DFT results

formula	symmetry	theory	mean atomic volume [Å³/atom]
AgSbTeSe	R3m	PBEsol	24.8